Compound; Space group; Case; Method; Remark; Result; measured
Zr2InS; R3m; -; GGA-PBEsol; -; mean atomic volume 20.2 Å³/atom; -
AlSiTe3; P-31m; on the lattice of InSiTe3; TASK; -; calculated E_gap 2.11 eV; -
BeCd2SeTe2; P3m1; -; GGA-PBEsol; -; "mh* (harmonic average over directions) 0.184 mₑ; Voigt–Reuss–Hill shear modulus 12.12 GPa; aggregate Young's modulus Y (VRH) 33.42 GPa; elastic stiffness constant C11 54.87 GPa; elastic stiffness constant C12 39.73 GPa"; -
Ti3Mo3RhCu; R3; -; HSE; -; mean atomic volume 14.9 Å³/atom; -
YScAu2Ga2; C2/m; -; GGA-PBEsol; -; mean atomic volume 19.0 Å³/atom; -
face-centered cubic Ag; -; +1.5% biaxial strain in the (111) plane; HSEsol; -; "N(E) within ~0.2 eV of EF 0.236 states/eV per atom; mean carrier speed at the Fermi energy 16.15 10⁵ m/s"; -
Al5N2P2As; Imm2; -; HSE; -; calculated E_gap 1.86 eV; -
Ag2CuBiO4; P1; -; GGA-PBEsol; -; "density 7.853 g/cc; average nearest-neighbour interatomic distance 2.025 Å; unit-cell edge length a 4.314 Å; unit cell dimension b 5.585 Å; cell parameter along the c axis 5.922 Å; avg. NN distance at the Bi site (4 neighbors) 2.147 Å"; -
Hg3ZnS4; P-43m; -; r²SCAN; -; ΔHf -0.41 eV atom⁻¹; -
AlB2; P6/mmm; -; PET-OMAD-S (machine-learned potential); -; B0 185 GPa; bulk modulus 170 GPa
YScCuNi; F-43m; -; GGA-PBEsol; without LO-TO splitting; highest Γ-point phonon frequency 213 cm-1; -
ordered K0.5Li0.5NbO3; R3m; -; MACE-MPA-0 (machine-learned potential); -; "elastic stiffness constant C11 186.4 GPa; elastic stiffness constant C12 89.54 GPa; elastic stiffness constant C13 55.09 GPa; elastic stiffness constant C33 175.1 GPa; elastic stiffness constant C44 -137.5 GPa"; -